- Ba1 Ga1 Si1 Zn2 (space group I4mm): DFT-r2SCAN n(Ga 4p) per atom summed over filled states 3.1, centre of gravity of the occupied Ga 4p states with respect to the Fermi energy -2.40 eV, n(Si 3p) per atom summed over filled states 3.8, centre of gravity of the occupied Si 3p states with respect to the Fermi energy -2.57 eV
- Hf3AlN (space group Cmcm): DFT-r2SCAN enthalpy of formation -1.05 eV/atom
- F8 Hg1 Na2 Sr1 (space group P2/m): DFT-HSE06 calculated band gap 1.02 eV
- C20H28N4NiO14 (space group P-1): r2SCAN+rVV10 magnetisation μ_0M 0.041 T
- C1 Cl1 N3 Y2 (space group Cmmm): DFT-r2SCAN C–N nearest-neighbor distance 1.22 angstrom, Y–N nearest-neighbor distance 2.19 angstrom, Y–Cl nearest-neighbor distance 3.13 angstrom
- Ge2 Ir1 Sc3 Y3 (space group Amm2): DFT-r2SCAN Y 4d contribution to N(E_F) in states per eV per Y atom 0.47, Sc 3d contribution to N(E_F) in states per eV per Sc atom 0.65, Ir 5d contribution to N(E_F) in states per eV per Ir atom 0.13, Ge 4s contribution to N(E_F) in states per eV per Ge atom 0.006, Ge 4p contribution to N(E_F) in states per eV per Ge atom 0.14
- As1 P5 (space group Cm): r2SCAN+rVV10 electron mass 16° off the [101] direction 0.28 m_e, conduction-band effective mass along b 0.34 m_e, electron mass 3° off the [10−1] direction 0.71 m_e
- CsK(ClO4)2 (space group R-3m): DFT-r2SCAN elastic stiffness C11 25.2 GPa, elastic stiffness C12 12.5 GPa, elastic stiffness C13 14.2 GPa, elastic stiffness C33 17.4 GPa, elastic stiffness C44 11.0 GPa, elastic stiffness C14 3.7 GPa
- C9H8O2S (space group P21): r2SCAN+rVV10 shifted to the HSE06 gap refractive index (589 nm, nearly ⊥ ab plane) 1.79, index of refraction along b at a wavelength of 589 nm 1.86, refractive index at 589 nm for light polarized at 9° to a 1.92
- Cl8 Co1 Fe2 Tl1 (space group P-1): r2SCAN+U+rVV10 magnetisation μ_0M 0.23 T, DOS spin polarization at E_F -100 %
- BaZnIn2Sn (space group Imm2): DFT-r2SCAN average Ba Bader charge 1.25 e, average Zn Bader charge -0.23 e, average In Bader charge -0.28 e, average Sn Bader charge -0.46 e
- WPt2Ge3 (space group Pmc21): DFT-r2SCAN CIE L* 75, a* value 1, CIELAB b* (+ yellow, − blue) 1, C* value in CIELAB color space 2
- Cu2AsO5 (space group Cmcm): DFT-r2SCAN average on-site plus induced spin moment μ_s per Cu 1.4 Bohr magnetons
- Mg4 Pd5 Sb4 (space group R3m): DFT-r2SCAN enthalpy of formation -0.64 eV/atom
- Ag1 Cs1 Te2 Tl2 (space group Pmc2_1): r2SCAN+rVV10 average Cs Bader charge 0.75 e, average Tl Bader charge 0.38 e, average Ag Bader charge 0.06 e, average Te Bader charge -0.78 e
- La1 Na1 Se4 Sr2 (space group P2/m): r2SCAN+rVV10 n(La 5d) per atom summed over filled states 1.8, n(La 4f) per atom summed over filled states 0.2, occupied La 4f band centre relative to the VBM -0.99 eV, n(Se 4p) per atom summed over filled states 5.2, occupied Se 4p band centre relative to the VBM -1.34 eV